Relaxed structures from a DFT study of a single Co adatom on Co(0001) with a quarter monolayer of Cl

They can include metastable forms and reference structures, such as a clean host or a free molecule. Learned potentials proposed many of the starting structures, and made any amorphous part.

A clean slab (Cl4Co64, net moment 116.9 μB), relaxed in r2SCAN+rVV10 with the first 32 atoms held:
68
Lattice="9.8556 0 0 4.9278 8.5352 0 0 0 23.1" pbc="T T F"
Co 0 0 2
Co 2.464 0 2
Co 4.928 0 2
Co 7.392 0 2
Co 1.232 2.134 2
Co 3.696 2.134 2
Co 6.16 2.134 2
Co 8.624 2.134 2
Co 2.464 4.268 2
Co 4.928 4.268 2
Co 7.392 4.268 2
Co 9.856 4.268 2
Co 3.696 6.401 2
Co 6.16 6.401 2
Co 8.624 6.401 2
Co 11.088 6.401 2
Co 2.464 1.423 4.003
Co 4.928 1.423 4.003
Co 7.392 1.423 4.003
Co 9.856 1.423 4.003
Co 3.696 3.556 4.003
Co 6.16 3.556 4.003
Co 8.624 3.556 4.003
Co 11.088 3.556 4.003
Co 4.928 5.69 4.003
Co 7.392 5.69 4.003
Co 9.856 5.69 4.003
Co 12.319 5.69 4.003
Co 6.16 7.824 4.003
Co 8.624 7.824 4.003
Co 11.088 7.824 4.003
Co 13.551 7.824 4.003
Co 0 0 6.072
Co 4.928 0 6.072
Co 3.699 2.135 6.071
Co 6.157 2.135 6.071
Co 8.626 2.135 6.071
Co 11.085 2.135 6.071
Co 2.464 4.268 6.072
Co 4.928 4.264 6.071
Co 7.392 4.268 6.072
Co 9.856 4.264 6.071
Co 6.162 6.403 6.071
Co 8.621 6.403 6.071
Co 11.09 6.403 6.071
Co 13.549 6.403 6.071
Co 7.392 8.532 6.071
Co 12.32 8.532 6.071
Co 2.464 1.423 7.946
Co 7.392 1.423 7.946
Co 4.928 5.69 7.946
Co 9.856 5.69 7.946
Co 4.928 1.453 8.03
Co 9.856 1.453 8.03
Co 3.722 3.541 8.03
Co 6.133 3.541 8.03
Co 8.65 3.541 8.03
Co 11.061 3.541 8.03
Co 7.392 5.72 8.03
Co 12.32 5.72 8.03
Co 6.186 7.809 8.03
Co 8.597 7.809 8.03
Co 11.114 7.809 8.03
Co 13.525 7.809 8.03
Cl 0 0 9.865
Cl 4.928 0 9.865
Cl 2.464 4.268 9.865
Cl 7.392 4.268 9.865

A clean slab (Cl4Co64, net moment 111.6 μB), relaxed in RPBE with the first 32 atoms held:
68
Lattice="10.0624 0 0 5.0312 8.7143 0 0 0 23.5846" pbc="T T F"
Co 0 0 2.042
Co 2.516 0 2.042
Co 5.031 0 2.042
Co 7.547 0 2.042
Co 1.258 2.179 2.042
Co 3.773 2.179 2.042
Co 6.289 2.179 2.042
Co 8.805 2.179 2.042
Co 2.516 4.357 2.042
Co 5.031 4.357 2.042
Co 7.547 4.357 2.042
Co 10.062 4.357 2.042
Co 3.773 6.536 2.042
Co 6.289 6.536 2.042
Co 8.805 6.536 2.042
Co 11.32 6.536 2.042
Co 2.516 1.452 4.087
Co 5.031 1.452 4.087
Co 7.547 1.452 4.087
Co 10.062 1.452 4.087
Co 3.773 3.631 4.087
Co 6.289 3.631 4.087
Co 8.805 3.631 4.087
Co 11.32 3.631 4.087
Co 5.031 5.809 4.087
Co 7.547 5.81 4.087
Co 10.062 5.809 4.087
Co 12.578 5.81 4.087
Co 6.289 7.988 4.087
Co 8.805 7.988 4.087
Co 11.32 7.988 4.087
Co 13.836 7.988 4.087
Co 0 0 6.179
Co 5.031 0 6.179
Co 3.78 2.183 6.17
Co 6.282 2.183 6.17
Co 8.812 2.183 6.17
Co 11.313 2.183 6.17
Co 5.031 4.349 6.17
Co 10.062 4.349 6.17
Co 2.516 4.357 6.179
Co 7.547 4.357 6.179
Co 6.296 6.54 6.17
Co 8.798 6.54 6.17
Co 11.327 6.54 6.17
Co 13.829 6.54 6.17
Co 7.547 8.706 6.17
Co 12.578 8.706 6.17
Co 2.516 1.452 8.083
Co 7.547 1.452 8.083
Co 5.031 5.809 8.083
Co 10.062 5.809 8.083
Co 5.031 1.476 8.169
Co 10.062 1.476 8.169
Co 3.794 3.619 8.169
Co 6.268 3.619 8.169
Co 8.825 3.619 8.169
Co 11.3 3.619 8.169
Co 7.547 5.833 8.169
Co 12.578 5.833 8.169
Co 6.31 7.976 8.169
Co 8.784 7.976 8.169
Co 11.341 7.976 8.169
Co 13.815 7.976 8.169
Cl 0 0 10.039
Cl 5.031 0 10.039
Cl 2.516 4.357 10.039
Cl 7.547 4.357 10.039
